Relaxed structures from a DFT study of the aqueous cleavage of the Sn-O bond of Sn(OH)F2-OSn(OH)3 (a cluster model of SnO2) by H3PO4; 3 further explicit waters

They can include metastable forms and fragments. Learned potentials proposed many of the starting structures.

The reactants' complex (2 F, 13 H, 12 O, 1 P and 2 Sn atoms, singlet), relaxed in B3LYP-D4 in a continuum of water:
30
pbc="F F F"
O 0.857 1.411 -1.365
Sn -1.261 1.321 -0.827
O -1.355 3.066 -1.789
O -3.189 1.167 -0.32
O -0.763 -0.525 0.074
Sn 0.39 -2.148 -0.595
O -0.882 -2.263 -2.121
F 0.056 -2.989 1.163
F 1.468 -3.723 -1.138
O -0.047 0.251 2.485
P 1.337 -0.105 3.021
O 2.423 0.206 1.89
O 1.366 -1.697 3.23
O 1.787 0.542 4.28
O 1.936 -0.863 -0.571
O -0.6 2.244 1.024
O -1.497 0.199 -2.67
H 1.319 2.208 -1.053
H -2.259 3.419 -1.766
H -3.352 0.357 0.191
H -0.596 -2.891 -2.807
H -0.546 -0.343 1.042
H 2.237 -0.184 0.995
H 2.753 -1.213 -0.965
H 1.402 0.615 -1.081
H 0.887 -2.206 2.539
H -0.342 1.542 1.731
H -1.252 2.843 1.428
H -1.286 -0.79 -2.601
H -0.992 0.551 -3.425

The products' complex (2 F, 13 H, 12 O, 1 P and 2 Sn atoms, singlet), relaxed in B3LYP-D4 in a continuum of water:
30
pbc="F F F"
O -1.582 2.676 2.579
Sn -0.603 1.151 1.784
O -0.537 1.765 -0.169
O 1.393 1.021 1.876
O -1.485 -0.571 1.291
Sn -0.227 -1.662 -2.387
O -1.974 -2.633 -2.212
F -0.413 -1.3 -4.338
F 0.931 -3.258 -2.688
O 1.847 1.79 -1.264
P 2.4 0.329 -1.495
O 2.322 -0.392 -0.072
O 1.419 -0.435 -2.409
O 3.78 0.385 -2.03
O 0.108 -1.928 -0.268
O -0.699 0.432 3.92
O -1.375 0.125 -1.983
H -1.752 3.361 1.909
H -0.975 2.621 -0.31
H 1.707 0.717 2.744
H -1.855 -3.584 -2.361
H -1.781 -1.086 2.061
H 2.029 0.188 0.713
H 0.982 -1.529 -0.03
H 0.929 1.832 -0.85
H -0.565 -1.461 0.327
H -0.178 -0.363 4.134
H -0.474 1.097 4.596
H -2.318 -0.045 -1.816
H -1.055 0.759 -1.251

An intermediate (2 F, 13 H, 12 O, 1 P and 2 Sn atoms, singlet), relaxed in B3LYP-D4 in a continuum of water:
30
pbc="F F F"
O -1.729 -2.805 -0.37
Sn -0.837 -1.168 0.858
O -1.243 -2.205 2.516
O -2.53 -0.102 0.505
O -0.191 -0.388 -0.974
Sn 1.535 0.676 -1.576
O 2.398 -1.15 -1.341
F 0.958 0.43 -3.462
F 3.142 1.689 -2.158
O -2.042 2.092 -0.84
P -0.749 2.95 -0.537
O -0.427 2.75 1
O 0.433 2.396 -1.38
O -0.998 4.385 -0.821
O 2.247 1.049 0.469
O 0.977 -2.342 0.505
O 0.204 0.305 1.829
H -1.097 -3.315 -0.908
H -1.784 -2.987 2.32
H -3.07 0.014 1.304
H -2.439 -2.523 -0.975
H -2.222 1.269 -0.274
H -0.241 1.818 1.325
H 2.394 1.993 0.651
H 1.613 -1.937 -0.184
H -0.94 -0.185 -1.558
H 1.493 -2.548 1.303
H 3.35 -1.086 -1.16
H 0.243 0.187 2.792
H 1.551 0.739 1.141

The products' complex (2 F, 13 H, 12 O, 1 P and 2 Sn atoms, singlet), relaxed in B3LYP-D4 in a continuum of water:
30
pbc="F F F"
O 2.227 -2.132 2.86
Sn -0.978 1.978 -0.271
O -2.39 0.977 -1.668
O -1.824 3.758 -0.477
O 0.635 2.198 0.964
Sn 1.082 -1.733 1.274
O 2.117 0.128 0.921
F 2.254 -2.692 -0.07
F -0.025 -3.354 1.6
O 0.984 -0.602 -2.481
P -0.097 -1.543 -1.822
O -1.449 -1.391 -2.436
O -0.136 -1.219 -0.31
O 0.469 -2.999 -2.048
O -0.259 -0.539 2.445
O 0.295 1.82 -1.826
O -1.915 0.896 1.147
H -2.11 0.065 -2.001
H -2.572 1.509 -2.462
H -2.509 3.907 0.196
H 2.603 0.156 0.078
H 1.524 0.982 0.947
H 0.379 2.355 1.888
H 2.897 -1.442 2.985
H 0.782 0.374 -2.284
H -0.683 -1 3.189
H 1.121 2.288 -1.614
H 1.26 -3.167 -1.48
H -2.7 0.43 0.814
H -0.98 -0.005 1.94

The products' complex (2 F, 13 H, 12 O, 1 P and 2 Sn atoms, singlet), relaxed in B3LYP-D4 in a continuum of water:
30
pbc="F F F"
O 1.418 1.63 -0.766
Sn 1.068 -0.196 -1.809
O -2.07 1.061 2.653
O -0.411 0.675 -2.885
O 2.472 -0.073 -3.212
Sn -0.218 -0.032 2.238
O 0.747 1.659 1.64
F 0.22 0.27 4.161
F -1.343 -1.619 2.665
O -2.351 -1.736 -0.918
P -2.326 -0.285 -0.297
O -2.532 0.743 -1.467
O -0.869 -0.078 0.226
O -3.39 -0.109 0.73
O 1.405 -1.233 1.893
O 2.356 -1.009 -0.343
O 0.08 -1.947 -1.902
H 1.159 1.657 0.262
H -2.762 0.741 1.994
H -1.735 0.78 -2.109
H -2.002 2.028 2.555
H 3.335 -0.387 -2.895
H -0.162 1.56 -3.2
H 0.985 2.394 -1.187
H -1.462 -1.948 -1.352
H 1.231 -2.166 2.101
H 1.465 1.918 2.24
H 1.944 -1.132 0.662
H 0.556 -2.647 -1.425
H 3.19 -0.515 -0.255

The reactants' complex (2 F, 13 H, 12 O, 1 P and 2 Sn atoms, singlet), relaxed in B3LYP-D4 in a continuum of water:
30
pbc="F F F"
O 0.668 1.38 -2.522
Sn -0.339 1.7 -0.805
O -0.386 3.711 -0.872
O 0.292 -2.724 0.905
O -0.397 -0.445 -0.798
Sn 1.094 -1.915 -0.768
O 2.248 -0.595 0.498
F 2.7 -3.077 -0.843
F 0.125 -3.037 -2.09
O -2.919 0.692 1.95
P -2.008 -0.437 2.554
O -0.569 0.148 2.824
O -1.874 -1.472 1.368
O -2.577 -0.984 3.803
O 1.988 -0.798 -2.378
O 0.726 1.452 0.913
O -2.309 1.541 -0.447
H 1.521 0.102 -2.547
H 0.428 4.079 -1.253
H 0.226 -3.692 0.854
H -2.682 1.021 1.019
H -1.144 -0.743 -0.234
H 3.125 -0.353 0.154
H 2.04 -1.272 -3.226
H 1.763 0.266 0.734
H -1.028 -2.052 1.319
H -0.108 0.637 2.076
H 1.084 2.283 1.268
H 1.068 2.188 -2.883
H -2.756 2.395 -0.576

An intermediate (2 F, 13 H, 12 O, 1 P and 2 Sn atoms, singlet), relaxed in B3LYP-D4 in a continuum of water:
30
pbc="F F F"
O 2.039 1.576 2.492
Sn 1.294 0.852 0.784
O -0.348 2.27 0.653
O 2.419 -0.995 0.834
O 0.36 -0.07 -0.821
Sn -0.699 -1.862 -1.119
O 0.821 -2.763 -0.143
F -0.032 -1.959 -2.979
F -1.795 -3.508 -1.326
O -2.358 -0.611 -1.625
P -2.788 -0.256 -0.168
O -1.864 -1.253 0.627
O -4.31 -0.658 0.048
O -2.662 1.174 0.241
O 2.47 1.806 -0.547
O 0.835 1.685 -2.74
O -0.036 -0.237 2.135
H 2.771 2.19 2.317
H -1.265 1.846 0.494
H 2.781 -1.226 1.707
H 0.546 -3.534 0.379
H 1.25 1.32 -3.537
H -0.433 2.858 1.424
H -4.536 -1.563 -0.23
H 1.58 1.946 -2.151
H 2.897 2.584 -0.156
H 0.427 0.508 -1.638
H 1.847 -1.785 0.514
H -0.377 0.31 2.863
H -0.833 -0.642 1.666

A reactant or product on its own (2 F, 3 H, 5 O, 1 P and 1 Sn atoms, singlet), relaxed in B3LYP-D4 in a continuum of water:
12
pbc="F F F"
O -1.086 0.056 1.502
P 0.239 0.607 1.168
O 1.356 0.037 2.118
O 0.419 2.17 1.325
O 0.681 0.29 -0.314
Sn -0.344 -0.766 -1.637
O -1.209 -2.434 -1.13
F -1.529 0.497 -2.504
F 0.968 -1.162 -2.998
H 2.266 0.353 1.965
H -0.147 2.717 0.751
H -1.615 -2.364 -0.245
